Calculated properties

| Compound | Space group | Functional | Remark | Heat of formation [eV/atom] |
|---|---|---|---|---|
| LiPS | P2_1/m | LDA | - | -0.72 |
| PbLaAlS4 | P21/m | MS2 | doubtful: it includes the strain energy of another functional's geometry | -1.40 |